Calculated properties

Formula	System	Functional	Remark	Log10 of the gas pressure in bar (25 °C)	Log10 of the gas pressure in bar (100 °C)	Log10 of the gas pressure in bar (400 °C)
one additional S atom incorporated in an amorphous TaN matrix	mean over cells, most stable site half filled in equilibrium with ideal triplet S2 gas	r²SCAN	not checked against measurements; the glass itself settled at a site, which makes this unsure; a most stable site has a host atom moved to another place, and a lower one may have been missed; a cell of the glass isn't fully settled; a learned potential made the glass	-49.7	-37.7	-16.5